| Compound | Symmetry | Method | Remark | Result |
|---|---|---|---|---|
| rhombohedral Ba3V2O8(0001)/orthorhombic MgNb2O6(100) interface | - | r2SCAN+rVV10 | - | work of separation 1.69 J/m²; shortest distance across 1.99 Å; interface dipole -1.27 eV |
| MoZnAl2 | I-4m2 | r2SCAN | - | net moment 0.00 μB/atom |
| orthorhombic Ni2Si(101)/rhombohedral Bi2Te2Se(0001) interface | - | r2SCAN+rVV10 | - | shortest distance across 2.41 Å; interface dipole 0.541 eV |
| Ti0.5Zr0.5O1.45N0.36/4H-SiC interface | - | r2SCAN with hybrid band edges | a learned potential made the glass | hole barrier 1.10 eV |
| cubic Au(111)/tetragonal CdSnAs2(110) interface | - | r2SCAN+rVV10 | - | shortest distance across 2.52 Å; interface dipole 0.688 eV |
| Pnma K2SO4(010) on Pn-3m Cu2O(110) | - | r2SCAN+rVV10 with HSE06 band edges | - | valence offset (film less substrate) -3.50 eV; conduction offset (film less substrate) 2.13 eV |
| orthorhombic PtGe(101) deposited on orthorhombic BeSiN2(010), lattice match 2 | - | r2SCAN+rVV10 with HSE06 band edges | this method failed a lab check: a barrier's change between two metals on one substrate | electron barrier 3.49 eV; hole barrier 3.02 eV |
| single-layer PdS2 in contact with Sn(100) | - | r2SCAN+rVV10 with HSE06 band edges | this method failed a lab check: a barrier's change between two contacts, against spectra | electron barrier 0.474 eV; hole barrier 1.76 eV |
| P-6m2 WN(0001) on F-43m InAs(111)A | - | r2SCAN+rVV10 | this method failed a lab check: work of separation | work of separation 3.26 J/m² |
| cubic TaIr3(100)/hexagonal PtSn(10-10) interface | - | r2SCAN+rVV10 | - | work of separation 3.16 J/m²; shortest distance across 2.60 Å; contact potential 0.500 eV |
| Pbca HfO2(001) on P41212 SiO2(001) | - | r2SCAN+rVV10 with HSE06 band edges | - | valence offset (film less substrate) 0.244 eV; conduction offset (film less substrate) -1.30 eV |
| Fm-3m Cu(111) on Cc Cu2SnS3(010) | - | r2SCAN+rVV10 with HSE06 band edges | this method failed a lab check: a barrier's change between two metals on one substrate | electron barrier -0.0902 eV; hole barrier 0.693 eV |
| amorphous SiO2–HfO2 dielectric stack incorporating a layer of Al–Ga–O with cation fractions of 75% Al and 25% Ga | - | r2SCAN | a learned potential made the glass | threshold shift 0.193 V; added thickness 1.98 Å; energy per cation from its crystalline oxide 0.378 eV |
| cubic Pt(110)/cubic Mo3Ga(110) interface | - | r2SCAN+rVV10 | - | work of separation 6.28 J/m²; shortest distance across 2.56 Å; contact potential 1.43 eV |
| cubic ThTe(100) deposited on orthorhombic SrBi2Ta2O9(100) | - | r2SCAN+rVV10 with HSE06 band edges | this method failed a lab check: a barrier's change between two metals on one substrate | electron barrier 0.508 eV; hole barrier 3.23 eV |
| Y2O3(110) (bixbyite type)/TiN(001) interface | - | r2SCAN+rVV10 with HSE06 band edges | - | electron barrier 1.64 eV |